{"compound": "monoclinic SmErNCl3", "space_group": "#12", "method": "r²SCAN+rVV10", "mean electron effective mass [m_e]": 1.60}
{"compound": "monoclinic Y2Pt2In3", "space_group": "#12", "method": "DFT (r2SCAN)", "reflectance (450 nm) [%]": 48, "reflectance (550 nm) [%]": 54, "reflectance (633 nm) [%]": 56, "reflectance (650 nm) [%]": 57}
{"compound": "tetragonal BaNd2CoS5", "space_group": "#140", "method": "DFT (r2SCAN)", "electrons per atom (filled shells, Ba 5p)": 6.0, "band centre from the valence band top (filled shells, Ba 5p) [eV]": -12.60, "electrons per atom (filled shells, Nd 5d)": 1.9, "electrons per atom (filled shells, Co 3d)": 7.4, "band centre from the valence band top (filled shells, Co 3d) [eV]": -2.44, "electrons per atom (filled shells, S 3p)": 4.9}
{"compound": "trigonal CuZnGaF6", "space_group": "#163", "method": "DFT (r2SCAN)", "resistivity times mean free path along worst axis [×10⁻¹⁶ Ω m²]": 754}
{"compound": "orthorhombic Y3Ga2Sn2", "space_group": "#71", "method": "DFT (r2SCAN)", "mean Bader charge (Y) [e]": 1.55, "mean Bader charge (Ga) [e]": -0.89, "mean Bader charge (Sn) [e]": -1.43}
{"compound": "tetragonal La2MgZrO", "space_group": "#123", "method": "DFT (r2SCAN)", "interband ε2 (0.5 eV)": 53, "interband ε2 (0.75 eV)": 35, "interband ε2 (1 eV)": 30, "interband ε2 (1.25 eV)": 26, "interband ε2 (1.5 eV)": 21, "interband ε2 (2 eV)": 25}
{"compound": "monoclinic Sr2BiPoO6", "space_group": "#14", "method": "DFT (r2SCAN)", "states at Fermi level with spin-orbit coupling [per eV per atom]": 0.16}
{"compound": "tetragonal La2Ni3PtGe4", "space_group": "#115", "method": "DFT (r2SCAN)", "bulk modulus [GPa]": 125}